DFT results

| compound | symmetry | method | remark | result | observed |
|---|---|---|---|---|---|
| AlB2-type ZrB2 | - | DFT-PBE | - | shear modulus 231 GPa; modulus of elasticity in tension 524 GPa | shear modulus = 221 GPa, Young's modulus = 450 GPa (ceramic) |
| SrCaP2Se6 | #146 | HSEsol | - | calculated Eg 3.39 eV | - |
| CoCrO2(OH)2 | #26 | r2SCAN+U+rVV10 | - | calculated density 4.41 g/cc | - |
| dolomite-type MgSn(BO3)2 | - | hybrid DFT (HSE06) | - | calculated minimum direct band gap 6.00 eV; calculated electronic band gap Eg with SOC included 5.90 eV; calculated density 4.51 g/cc; decomposition energy (negative if stable) -6 meV per atom | - |
| Sr2FeCrO5 | #46 | r2SCAN+U | - | total magnetic moment per atom 0.00 Bohr magnetons per atom | - |
| Ba4Ni3O9 | #44 | r2SCAN+U | the magnetic order is undecided | max. atomic moment 1.65 μ_B; saturation magnetization 0.10 T; E(lowest non-FM order) − E(FM) 0.0 meV per magnetic atom | - |
| Zr3Ru4Si4 | #71 | DFT-PBE | - | shear modulus 86 GPa; modulus of elasticity in tension 224 GPa | - |
| RhAl3 | Pm-3n | DFT-PBE | - | calculated density 5.15 g/cc; decomposition energy (negative if stable) 65 meV per atom; energy of cohesion 4.59 eV per atom; electronic density of states at the Fermi level N(EF) 0.18 per eV per atom | - |
| MgZn2P2 | #137 | DFT (r2SCAN) | - | mean atomic volume 19.2 Å³ per atom | - |
| La2ScO4 | Cmce | DFT-PBE | - | formation enthalpy -3.19 eV per atom | - |
| CdIn4Sb4Se | #160 | hybrid DFT (HSE06) | - | calculated Eg 0.32 eV | - |
| Lu2Fe3Co | #53 | DFT (r2SCAN) | - | max. atomic moment 2.60 μ_B; saturation magnetization 0.88 T; absolute DOS spin polarization at EF 1 %; E(lowest non-FM order) − E(FM) 150 meV per magnetic atom | - |